Calculated properties

[HSE06] Ca₂YGa₆, film, in (101̄0) orientation,, ~13 Å thick ({11-20} of the parent hexagonal lattice), outermost Ca replaced by Cd: calculated band gap = 0.00 eV
[PBEsol] monoclinic NbV₃O₈ (space group Pm): calculated band gap = 0.00 eV
[HSE06] Cs3H2F (space group I4/mmm), (100) surface, 10.8 Å film: calculated band gap = 2.56 eV
[HISS] hexagonal Ti₄CrAlC₂ (space group P6̄m2): calculated band gap = 0.00 eV
[HISS] orthorhombic Mn₂PtCu (space group F222) (remark: not the ground state): calculated band gap = 0.00 eV
[HSE06] AuInTe2 (space group P21), (100) surface, 20.5 Å film: calculated band gap = 0.87 eV
[HSE06] Sc2Pt2Ga3Al (space group Cm), (010) surface, 10.5 Å film: calculated band gap = 0.00 eV
[PBEsol] tetragonal BaMnCoP₂ (100) surface (space group I4̄m2), 3.8 Å thick layer: calculated band gap = 0.00 eV
[PBEsol] tetragonal Ta₃TiVC₅ (110) surface (space group I4mm), 8.7 Å thick layer: calculated band gap = 0.00 eV
[r2SCAN] tetragonal Au₂Ag₂SnBi (100) surface (space group I4mm), 6.2 Å thick layer: calculated band gap = 0.00 eV
[HSE06] monoclinic YLuHf₄C₃N₃ (space group P2/m): calculated band gap = 0.00 eV
[HSE06] monoclinic CoPt₃Ni₂ (100) surface (space group C2/m), 6.5 Å thick layer: calculated band gap = 0.00 eV